Simulation summary

## SiCl3N(CH3)2(ads) → N(CH3)2(ads) + SiCl3(ads) on hexagonal MoSi2(10-11) (Si termination)
harmonic transition-state theory on optB88-vdW//rev-vdW-DF2 results
remark: the same calculation in rev-vdW-DF2 missed its lab check on barriers
log10 of the forward rate constant in s⁻¹ (200 °C): -1.0
log10 of the forward rate constant in s⁻¹ (300 °C): 1.1
log10 of the forward rate constant in s⁻¹ (400 °C): 2.6
log10 of the backward rate constant in s⁻¹ (300 °C, per site at unit coverages): -1.7
log10 of the reaction probability per collision from the gas (300 °C): -9.7

## ZnGaInO4 [P2/m], N_O center, Ga and Zn ordered in rows, charge +1, spin 1, on the O site with 2 Ga and 2 Zn at a mean 1.99 Å, about Cs symmetry, nucleus: N with 1 Ga at 1.95 Å and 2 Zn at 2.04 to 2.05 Å, part of the defect and with the most spin
r²SCAN on HSE06 geometries results
remark: this charge is never the stable one
quadrupole coupling eQVzz/h of ¹⁴N: -4.32 MHz
net spin on the atom (in its Voronoi cell): 1.378 electrons